DFT results

tetragonal PbSb2Te4 (I-4m2, tetragonal) by DFT (PBEsol) => formation enthalpy -0.06 eV per atom
rhombohedral Mn3TeO6 (R-3, rhombohedral) by PBE+U => formation enthalpy -1.92 eV per atom
tetragonal La2FeAlO6 (P4/mmm, tetragonal) by DFT (PBE) (remark: doubtful: it includes the strain energy of another functional's geometry) => formation enthalpy -2.82 eV per atom
hexagonal TaWMoP3 (P-6m2, hexagonal), P-6m2 atomic arrangement with 0% mixed pairs by DFT (PBEsol) => formation enthalpy -0.76 eV per atom
rhombohedral HfSiCSn (R3m, rhombohedral) by r2SCAN meta-GGA (remark: doubtful: it includes the strain energy of another functional's geometry) => formation enthalpy 0.24 eV per atom
La3AgAu2O6 (C2/m) by revPBE => formation enthalpy -2.14 eV per atom
tetragonal CaMnS2 (I4_1/amd, tetragonal) by r2SCAN meta-GGA (remark: doubtful: it includes the strain energy of another functional's geometry) => formation enthalpy -1.76 eV per atom
RuSe2 (Pnnm) by DFT (PBEsol) => formation enthalpy -0.46 eV per atom; vs experiment: RuSe2 (Pa-3): formation enthalpy -175.3 kJ/mol (298.15 K, weighted average of second- and third-law evaluations, selenium vapour pressure)
tetragonal BaPbSn2O6 (P4/mmm, tetragonal) by SevenNet-0 (machine-learned potential) => formation enthalpy -1.81 eV per atom
trigonal ordered Cd0.375Zn0.625S (P3m1, trigonal) by DFT (PBEsol) => formation enthalpy -0.71 eV per atom
tetragonal ordered AlAs0.5Sb0.5 (P-4m2, tetragonal) by r²SCAN+D3(BJ) => formation enthalpy -0.37 eV per atom
hexagonal RbInS2 (P6_3/mmc, hexagonal) by MACE-MPA-0 (machine-learned potential) => formation enthalpy -0.87 eV per atom